Calculated properties

amorphous InGaZnO4 with 6.9 OH per nm², band of the bend of OH bonded to two Zn (one mode per cell) at the reacting site before the step O-HfCl3* + H2O → O-HfCl2(OH)* + HCl (earlier: HfCl4 binds at O-H and loses Cl as HCl), 1.2 nm² cell / r2SCAN+rVV10 (remark: not checked against measurements; one small patch, and a learned potential made the glass; other bonds also changed, which the equation doesn't show) / IIR per cell (E ⊥ surface) 7.8 km/mol
aqueous conversion of [Ce(C2H4O7P2)(H2O)4]⁻ (roughly pentagonal bipyramidal, doublet, ligand bound by 3 phosphoryl O, protonated at alcohol O) to [Ce(C2H5O7P2)(OH)(H2O)5]⁻ (square antiprismatic, doublet, ligand bound by 2 phosphoryl O, protonated at alcohol O and phosphoryl O), balanced by liquid water; ligand, in any protonation state: 1-hydroxyethane-1,1-diphosphonate / LC-ωPBE-D3(BJ)/SMD//B3LYP-D4 with no outer waters (remark: not checked against measurements) / Gibbs energy change under standard-state conditions at 25 °C 30.8 kJ/mol
atomic H adsorbed on Al-terminated Al3Ta(110) precovered with 17.9 Ta per nm², 1.4 nm² cell / rev-vdW-DF2 / sum of net atomic Bader charges over the adsorbate -0.55 e / adsorbate-induced work function change 0.06 eV / largest harmonic frequency of the adsorbed species 1293 1/cm
gaseous InMeF, name: fluoro(methyl)indium / binary-encounter-Bethe (BEB) theory on Hartree-Fock orbitals with an ωB97M-V threshold (remark: this method missed its lab check) / total electron ionization (EI) cross-section maximum 7.78 Å²
copper (Cu) (space group #225), unsupported (110) film with a thickness of 1.14 nm, made, slab of 9 atomic layers, ordered N adlayer (5.5 atoms/nm²) on the top surface / RPBE on rescaled r2SCAN geometries (remark: this method missed its lab check on elements' work functions) / mean work function φ (upper and lower surfaces) 4.47 eV
second transition state in the aqueous cleavage of the Si-N bond of Si(OSiH3)3-NHSiH3 (a cluster model of silicon oxynitride) by HF with HCl, 3 further explicit waters, etchant at 1 mol/L, its parts already together, associative path; at this point: Si-N breaks / ωB97M-V/SMD//B3LYP-D4 / Si-N Wiberg bond order (bond to the leaving group) 0.17 / IAO partial charge of the central Si 1.95 e / leaving-nitrogen IAO charge -0.98 e
oxidation in aqueous solution of the Si-Si bond in SiH(OH)-Si on an edge of a ten-silicon-atom cage capped with H, mimicking a (100) face, by H2O2 together with F⁻ ions, nonconcerted oxidation, 3 additional explicit H₂O, 1 M preformed etchant complex / ωB97M-V/SMD//B3LYP-D4 (remark: this method missed its lab check) / gas-phase electronic contribution to the activation free energy at 25 °C -79.9 kJ/mol / continuum solvation component of the Gibbs free energy barrier at 25 °C 85.9 kJ/mol / zero-point vibrational energy (ZPVE) contribution to the Gibbs energy of activation at 25 °C -4.0 kJ/mol / thermal enthalpy contribution to ΔG‡ at 25 °C -0.7 kJ/mol / −TΔS contribution to ΔG‡ at 25 °C 57.7 kJ/mol
normal Al–O bond near the Al2O3/In0.5Ga0.5As interface on the As-terminated (001) face, 1.0 Å into the amorphous Al2O3 from interface 1, the upper As-terminated (001) face of In0.5Ga0.5As against Al2O3, total charge 0, reaction: Al-O + HCl → Al-Cl + H-O / r2SCAN + transition-state theory with a kT/h prefactor (remark: one path at one site in one model; the bonds that change differ from those named; an end point may not be fully relaxed; more than one step, with one saddle converged; not checked against measurements) / log10 of the reverse-reaction rate per second with zero-point vibrational energy correction, 125 °C -9.4 / log10 of the reverse-reaction rate per second with zero-point vibrational energy correction, 400 °C -0.1
C-type yttrium sesquioxide, migration of the C_O–V_O pair, path: the lowest for long-range travel, charge -2 / PBEsol (remark: a rival form or path lies close; not checked against measurements) / migration volume (positive if pressure raises the barrier) 6.0 Å3 / rate of change of the diffusion barrier with equibiaxial tensile strain in the (001) plane, lowest value over orientations -137 meV/% / dE_m/dε for in-plane biaxial strain, (001) plane (ε > 0 in tension, max. over orientations) 17 meV/% / minimum strain derivative of the migration barrier over orientations, uniaxial stress along [110] (tensile strain positive) -103 meV/% / max. dE_m/dε over orientations (uniaxial stress ∥ [110], tensile ε > 0) 44 meV/%
monoclinic gallium sesquioxide, O-S pair (O_i–S_O), q = 0, 3-coordinate O site, point group Cs / RPBE at r2SCAN's lattice / O–S bond length at the defect 1.560 Å
reaction Pt(CH3)3(Cp)* + O* → Pt(cyclo[CCHCHCHCH])(CH3)3* + OH* on Pt(111) / harmonic transition-state theory on rev-vdW-DF2 (remark: this method missed its lab check on barriers; an adsorbate's ring lies on the surface, and has nearly left its metal; a pose with a barely broken bond is lower) / log10 of the reverse reaction rate per site in s⁻¹ at unit coverages and 300 °C -7.0
one Cl2 molecule on free-standing monolayer h-BN with a triangular 16-atom hole (ten B and six N) whose 12 rim atoms are replaced by O, relaxed defect asymmetric between its two sides, one designated the upper / r2SCAN+rVV10 (remark: r2SCAN+rVV10 missed its lab check on the few such cases measured) / adsorption energy (in its physisorption well on the way in from above, negative if bound) -0.257 eV